Computed values

Formula	Space group	Case	Theory	Ionization energy [eV]
(210)-oriented cubic perovskite strontium zirconate surface	-	terminated by ZrO2 over SrO, from the bulk band edges	DFT-r2SCAN	5.46
(100)-oriented CuAu-type In0.5Ga0.5As surface	-	terminated by GaAs over InAs, from the bulk band edges	r2SCAN+rVV10	5.13
(11-20)-oriented WMn3O6 surface	R-3	terminated by half a plane of Mn over 2 O, from the bulk band edges	DFT-HSE06	4.78
(10-1)-oriented AlInCu2SeS3 surface	P1	terminated by Cu over Se, from the bulk band edges	DFT-HSE06	5.72
(010)-oriented alpha-zinc molybdate surface	-	terminated by O over 2 O and Mo, from the bulk band edges	DFT-HSE06	9.70
(21-34)-oriented VCaO2 surface	R-3m	terminated by VCaO2 over VCaO2, from the bulk band edges	DFT-HSE06	2.82
(101)-oriented SnCdAg2Se2S2 surface	Fmm2	terminated by Se2S over 2 Ag, from the bulk band edges	DFT-HSE06	6.16
BiTaO4 (bismuth tantalate)	Pnc2	(100) surface, terminated by half a plane of Bi over O, from the bulk band edges	DFT-HSE06	5.67
(001)-oriented Mn2La2O3Se2 surface	I4/mmm	terminated by half a plane of Se over Mn2O, from the bulk band edges	DFT-HSE06	6.15
(010)-oriented ordered Sc0.25Al0.75N surface	Cm	terminated by ScAl3N4 over ScAl3N4, from the bulk band edges	DFT-r2SCAN	5.31
(101)-oriented SnAu2SrS4 surface	I222	terminated by half a plane of Au over S, from the bulk band edges	r2SCAN+rVV10	5.76
Ca2MgMoO6	P21/c	(001) surface, ending in Ca2O2 over 2 O, from the bulk band edges	DFT-HSE06	6.05
(100)-oriented pyrite-type manganese diselenide surface	Pa-3	terminated by Se over Mn, from the bulk band edges	DFT-r2SCAN	4.88
Zn2SiO4 (zinc silicate)	Pbca	(010) surface, terminated by O over Zn, from the bulk band edges	DFT-r2SCAN	8.02
BaMoO4 (barium molybdate)	C2/m	(001) surface, terminated by O (out of BaO3) over O, from the bulk band edges	DFT-HSE06	8.61
(01-11)-oriented LaLi3As2 surface	P-3m1	terminated by half a plane of Li over Li and As, from the bulk band edges	DFT-r2SCAN	3.47
(10-14)-oriented ordered Hg0.5Cd0.5O surface	R-3m	terminated by O over HgCd, from the bulk band edges	DFT-r2SCAN	6.57
(121)-oriented CrYS3 surface	Pnma	terminated by S (out of 3 S) over 2 S (out of 3 S) and S, from the bulk band edges	DFT-HSE06	6.52
scottyite (Cu2BaSi2O7)	-	(001) surface, terminated by 2 O over 2 Cu, from the bulk band edges	DFT-HSE06	7.02
(001)-oriented SnBeSb2 surface	I-42d	terminated by half a plane of Sb over BeSn, from the bulk band edges	DFT-HSE06	4.94
(001)-oriented AlZnAg2F7 surface	Imma	terminated by F over 2 F, from the bulk band edges	DFT-HSE06	8.18
(210)-oriented ordered Mg0.25Cd0.75O surface	P-43m	terminated by half a plane of MgCd over O, from the bulk band edges	DFT-r2SCAN	5.62
(110)-oriented Cu2GeTeS2 surface	Imm2	terminated by half a plane of Te over Cu, from the bulk band edges	DFT-r2SCAN	5.32
C3H9AsN6O4	P-1	(010) surface, ending in H over N, from the bulk band edges	DFT-HSE06	6.68